DFT results

## W2Ru2Cu3Ni (space group Cm)
r²SCAN-L results
remark: doubtful: it includes the strain energy of another functional's geometry
E − E(Fmmm ordering): -2.669 meV atom⁻¹

## Cu3AgO4 (space group Pmmm)
r2SCAN results
remark: doubtful
E − E(Fmmm ordering): 31.50 meV atom⁻¹

## SrCa3Ir2Ag2N2 (space group Cmmm)
HSE06 results
remark: doubtful: it includes the strain energy of another functional's geometry
E − E(Fmmm ordering): -9.539 meV atom⁻¹